DFT results

formula  symmetry  theory  result
RbMnPaS3  Cmcm  r²SCAN+rVV10  E_f -1.57 eV/atom
filled skutterudite BaRu4P12  -  r²SCAN  electric field gradient (EFG) Vzz at barium nuclei 0.00 ×10²¹ V/m²; electric field gradient (EFG) Vzz at ruthenium nuclei 7.11 ×10²¹ V/m²; ruthenium electric field gradient (EFG) asymmetry parameter 0.00; Ru quadrupolar coupling magnitude 79.1 MHz; highest-frequency Ru NQR line 23.7 MHz; electric field gradient (EFG) Vzz at phosphorus nuclei -4.97 ×10²¹ V/m²